Calculated properties

| compound | space group | method | result |
|---|---|---|---|
| ErVF6 | Fm-3m | r2SCAN+U | total moment (4f moments not included) 2 μB per formula unit; non-4f contribution to the magnetisation 0.17 T |
| tetragonal Ga8FeDy2 | P4/mmm | DFT-r2SCAN | total moment (4f moments not included) 0.00 μB per formula unit |
| HoNi9In2 | P4/mbm | DFT-r2SCAN | total moment (4f moments not included) 0.00 μB per formula unit |
| hexagonal Co13Nd3B2 | P6/mmm | DFT-r2SCAN | total moment (4f moments not included) 17.17 μB per formula unit; non-4f contribution to the magnetisation 0.84 T; Fermi-level spin polarization in percent (4f moments excluded) -58 |
| tetragonal Co2NdAs2 | I4/mmm | DFT-r2SCAN | total moment (4f moments not included) 1.86 μB per formula unit; non-4f contribution to the magnetisation 0.26 T; Fermi-level spin polarization in percent (4f moments excluded) 2 |
| monoclinic NpTb2Rb2S6 | C2/m | r2SCAN+rVV10 | total moment (4f moments not included) 0.00 μB per formula unit |
| rhombohedral NpTb3Cs3S8 | R-3m | r2SCAN+rVV10 | total moment (4f moments not included) 0.00 μB per formula unit |
| orthorhombic CrHoB4 | Pbam | DFT-r2SCAN | total moment (4f moments not included) 0.00 μB per formula unit |
| tetragonal U2ErO2S3 | I4/mmm | DFT-r2SCAN | total moment (4f moments not included) 4.89 μB per formula unit; non-4f contribution to the magnetisation 0.37 T; Fermi-level spin polarization in percent (4f moments excluded) 92 |
| DyHg2 | P6/mmm | DFT-r2SCAN | total moment (4f moments not included) 0.21 μB per formula unit; non-4f contribution to the magnetisation 0.034 T; Fermi-level spin polarization in percent (4f moments excluded) 22 |
| Pr5Sn4 | Pnma | DFT-r2SCAN | total moment (4f moments not included) 0.63 μB per formula unit; non-4f contribution to the magnetisation 0.025 T; Fermi-level spin polarization in percent (4f moments excluded) -27 |
| hexagonal AlCoNd3S7 | P63 | DFT-r2SCAN | total moment (4f moments not included) 0.00 μB per formula unit |